Simulation summary

CNb2 [P-3m1], -3.6% uniaxial deformation along [0001] by r2SCAN meta-GGA (remark: without LO-TO splitting) => top optical phonon 625 cm⁻¹
WGaAl2 [I4/mmm] by HSE06 hybrid DFT (remark: without LO-TO splitting) => top optical phonon 380 cm⁻¹
BeHg2S5SeZn3 [Cm] by DFT (PBEsol) (remark: without LO-TO splitting) => top optical phonon 501 cm⁻¹
Lu3Zr [Pm-3m], in the Sc3Zr lattice by SOGGA (remark: without LO-TO splitting) => top optical phonon 151 cm⁻¹